1. thortveitite-type Sc2Ge2O7 (space group C2/m), Er substituting for Sc, 1 in 6: DFT-PBEsol theoretical widest gap near the Fermi level 2.523 eV, theoretical gap between filled and empty levels 0.788 eV
2. Ir₄Si₅ (space group P2₁/m, monoclinic), substitutional Sn impurity at the Ir site (Sn_Ir) (next to 3 Ir and 7 Si), sublattice concentration 1/16: DFT-r2SCAN substitution energy 4.64 eV